Calculated properties

The Se_As–C_As pair in GaAs (charge 0, Cs symmetry, local vibrational mode: the 3rd highest of 3, mainly a stretch of Ga-C) was studied in r²SCAN, where its fraction of the mode's kinetic energy localized on the defect's C atom equals 0.94, its fraction of the mode's kinetic energy on a Ga atom 2.07 Å from the defect's C atom equals 0.04 and its vibration angle of the defect's C atom from a ⟨111⟩ direction equals 6 deg.